Simulation summary

[PBE] Pb2HfTiO6 [Amm2]: formation energy from the elements = -2.45 eV atom⁻¹
[MACE-MPA-0 (machine-learned potential)] PtAl2 [Fm-3m], on the lattice of PtIn2: Hill-averaged shear modulus G_H = 29.99 GPa, aggregate Young's modulus Y (VRH) = 66.35 GPa, elastic constant C11 = 65.47 GPa, elastic constant C12 = 9.40 GPa, elastic constant C44 = 31.36 GPa
[PBEsol+SOC] SeTl [P63/mmc], biaxially strained by +1% in the (0001) plane: calculated band gap E_g = 0.00 eV [lab value: unstrained SeTl (I4/mcm): band gap = 0.74 eV (298 K)]
[BLYP] WMoO6 [P4mm], +1.6% uniaxial strain along [100], other dimensions held (remark: doubtful: the gap is so narrow that the bands may be crossed or inverted): calculated lowest direct bandgap = 0.035 eV
[MS2] AsB2N [P-6m2] (remark: doubtful: it includes the strain energy of another functional's geometry): formation energy from the elements = 0.71 eV atom⁻¹
[MACE-MPA-0 (machine-learned potential)] MnNi4Pd2Pt [Pmmm] (remark: without LO-TO splitting): ω_max(Γ) = 233 cm^-1
[PBEsol] CoCuNi2 [P2/m]: atomic volume = 10.6 A^3/atom
[PBEsol] Ag2S [Fm-3m], pressurized to 4 GPa: lattice parameter a = 6.006 Å, density ρ = 7.598 g/cm3, ⟨d_NN⟩ = 2.601 Å, average of the 4 shortest interatomic distances from the Ag site = 2.601 Å [lab value: Ag2S (high argentite, cubic, Fm-3m) at ambient pressure: a = 6.269 Å; Ag2S (high-argentite, I, cubic, Fm-3m) at ambient pressure: density = 6.68 g/cm³ (873 K, X-ray density)]
[PBE0@PBE] Se8Sn3Zr [P-3m1], +1.5% (0001) biaxial strain, out-of-plane dimension fixed: calculated band gap E_g = 1.47 eV
[PBEsol] AsTi [Fm-3m]: atomic volume = 16.8 A^3/atom
[r2SCAN] AlAsIn2Sb2 [P3m1], +2.4% (0001) biaxial strain, out-of-plane dimension fixed: strain energy per atom = 13.08 meV/atom, average in-plane stress (σ_xx + σ_yy)/2 (tensile > 0) = 2.675 GPa
[PBE] Ge7Pb [P3m1]: formation energy from the elements = 0.11 eV atom⁻¹
[LDA] FePd2Pt [Pmmm]: magnetization M = 0.96 μ_B/atom
[PBEsol] AlB5N6 [R32] (remark: doubtful: it includes the strain energy of another functional's geometry): formation energy from the elements = -1.14 eV atom⁻¹
[WC] O8Si3Sn [P3], pressurized to 1.5 GPa: calculated lowest direct bandgap = 3.591 eV
[SCAN] HfO6Sn2 [I4/mmm]: calculated band gap E_g = 1.23 eV